| formula | symmetry | system | method | remark | result |
|---|---|---|---|---|---|
| orthorhombic TiSi₂ (titanium disilicide) | Fddd | potassium substituting for titanium, rich limits set by the pure elements or spontaneous vacancies, ignoring other compounds | r²SCAN | not checked against measurements | solution energy (Ti-rich, K from bulk K) 7.55 eV; solution energy (Si-rich, K from bulk K) 5.96 eV |
| orthorhombic RhSi (rhodium monosilicide) | Pnma | molybdenum substituting for silicon, rich limits set by the pure elements or spontaneous vacancies, ignoring other compounds | optB86b-vdW on r2SCAN geometries | not checked against measurements | solution energy (Rh-rich, Mo from bulk Mo) 1.85 eV; solution energy (Si-rich, Mo from bulk Mo) 3.42 eV |
| single interstitial Rh atom in a-Ga₂O₃ | - | charge +3, Fermi level at mid-gap, mean over cells' lowest sites | r²SCAN | not checked against measurements; a learned potential made the glass | solution energy (against bulk Rh) 0.85 eV; solution energy (against a free Rh atom) -4.56 eV |
| orthorhombic TiSi (titanium monosilicide) | Pnma | lithium substituting for silicon | r²SCAN | not checked against measurements | solution energy (against bulk Li and bulk Si) 2.19 eV |
| single interstitial In atom in a-Ga₂O₃ | - | charge +3, Fermi level at mid-gap, mean over cells' lowest sites | HSE06 on r2SCAN geometries | not checked against measurements; a learned potential made the glass | solution energy (against a free In atom) -5.03 eV |
| excess Rh atom in borophosphosilicate glass with B/Si = 3/14 and P/Si = 2/14 | - | charge 0, mean over cells' lowest sites | PBEsol on r2SCAN geometries | not checked against measurements; the glass is a bond-switching model | solution energy (against bulk Rh) 3.82 eV; solution energy (against a free Rh atom) -2.85 eV |
| cubic HfC (hafnium(IV) carbide) | Fm3̄m | silicon substituting for hafnium | RPBE on r2SCAN geometries | not checked against measurements | solution energy (against bulk Si and bulk Hf) 5.41 eV |
| TaN | P-6m2 | Fe on Ta's site, rich limits set by the pure elements or spontaneous vacancies, ignoring other compounds | RPBE on r2SCAN geometries | not checked against measurements | solution energy (Ta-rich, Fe from bulk Fe) 2.48 eV; solution energy (N-rich, Fe from bulk Fe) 0.59 eV |
| TiB2 | P6/mmm | Re on Ti's site | r²SCAN | not checked against measurements; may not be converged with the cell's size | solution energy (against bulk Re and bulk Ti) 3.31 eV |
| single interstitial Mo atom in a-As₂Se₃ | - | charge +5, Fermi level at mid-gap, mean over cells' lowest sites | r²SCAN | not checked against measurements; a learned potential made the glass; the guest binds to a flaw of the glass in some cells | solution energy (against bulk Mo) 3.76 eV; solution energy (against a free Mo atom) -1.86 eV |
| orthorhombic ZrSi₂ (zirconium disilicide) | Cmcm | tantalum substituting for zirconium | RPBE on r2SCAN geometries | not checked against measurements | solution energy (against bulk Ta and bulk Zr) 1.27 eV |
| cubic Mo₃Si (trimolybdenum silicide) | Pm3̄n | phosphorus in an interstitial position, most stable site, P taken from PH3 with release of H2 | RPBE on rescaled r2SCAN geometries | not checked against measurements | solution energy (without zero-point energy) 5.14 eV; solution energy (with zero-point energy from r2SCAN) 4.99 eV |
| hexagonal Pd₂Si (dipalladium silicide) | P6̄2m | aluminum substituting for silicon, the lowest of the inequivalent sites, rich limits set by the pure elements or spontaneous vacancies, ignoring other compounds | r²SCAN | not checked against measurements | solution energy (Pd-rich, Al from bulk Al) -2.54 eV; solution energy (Si-rich, Al from bulk Al) -0.47 eV |
| cubic OsAl | Pm3̄m | gallium substituting for osmium, rich limits set by the pure elements or spontaneous vacancies, ignoring other compounds | r²SCAN | not checked against measurements | solution energy (Os-rich, Ga from bulk Ga) 0.37 eV; solution energy (Al-rich, Ga from bulk Ga) -0.51 eV |
| hexagonal MoC (molybdenum monocarbide) | P6̄m2 | iridium substituting for carbon | PBEsol on r2SCAN geometries | not checked against measurements; may not be converged with the cell's size | solution energy (against bulk Ir and diamond) 7.01 eV |
| x = 1.5 composition of a-SiOₓ modeled by Si₄₄O₆₆ | - | one N2 molecule, at one cell's lowest site, centred 3 Å from the nearest atom of the undisturbed glass, closest contact N to O 2.96 Å | r2SCAN on r2SCAN+rVV10 geometries | not checked against measurements; the glass is a bond-switching model; a lower site may be missing | solution energy (from the free gas, negative if bound) -0.06 eV |
| cubic Ta (elemental tantalum) | Im3̄m | zinc in an interstitial position | r²SCAN | not checked against measurements | solution energy (against bulk Zn) 3.71 eV |
| ZrB2 | P6/mmm | Mn on B's site, rich limits set by the pure elements or spontaneous vacancies, ignoring other compounds | RPBE on r2SCAN geometries | not checked against measurements; may not be converged with the cell's size | solution energy (Zr-rich, Mn from bulk Mn) 3.17 eV; solution energy (B-rich, Mn from bulk Mn) 4.66 eV |
| orthorhombic NiSi (nickel monosilicide) | Pnma | vanadium substituting for silicon | r²SCAN | not checked against measurements | solution energy (against bulk V and bulk Si) 1.47 eV |
| hexagonal Ti₂AlC | P6₃/mmc | phosphorus trapped by the titanium vacancy, P next to 5 Ti and 7 Al, one Al atom moved from its own site to a site of Ti, including the vacancy's formation, P taken from P2 gas, removed Ti referred to the pure element | r2SCAN+rVV10 on rescaled r2SCAN geometries | not checked against measurements | solution energy (without zero-point energy) 0.09 eV; solution energy (with zero-point energy from r2SCAN) 0.09 eV |
| tetragonal TiTaN₂ | I4₁/amd | chromium in an interstitial position, an ordered alloy | RPBE on r2SCAN geometries | not checked against measurements | solution energy (against bulk Cr) 5.99 eV |
| cubic RuTi | Pm3̄m | zinc substituting for titanium, rich limits set by the pure elements or spontaneous vacancies, ignoring other compounds | PBEsol on r2SCAN geometries | not checked against measurements; may not be converged with the cell's size | solution energy (Ru-rich, Zn from bulk Zn) -0.65 eV; solution energy (Ti-rich, Zn from bulk Zn) 0.86 eV |
| amorphous TiSi₂O₆ network | - | one NO molecule, at one cell's lowest site, centred 2.92 Å from the nearest atom of the undisturbed glass, closest contact N to O 2.69 Å | PBE0-D3(BJ) on r2SCAN+rVV10 geometries | not checked against measurements; a learned potential made the glass; the search can miss sites where the gas takes an electron or reacts | solution energy (from the free gas, negative if bound) -0.30 eV |
| Ni3Si | Pm-3m | Na on Ni's site | RPBE on r2SCAN geometries | not checked against measurements | solution energy (against bulk Na and bulk Ni) 2.96 eV |
| tetragonal IrO₂ (iridium(IV) oxide) | P4₂/mnm | platinum substituting for oxygen | r²SCAN | not checked against measurements | solution energy (against bulk Pt and O2) 6.81 eV |
| an extra P atom in amorphous Ni50Zr50 | - | relaxed from the largest voids, mean over sites | RPBE on r2SCAN geometries | not checked against measurements; a learned potential made the glass | solution energy (against bulk P) -2.12 eV; solution energy at the easiest hop's saddle (against bulk P) -1.29 eV |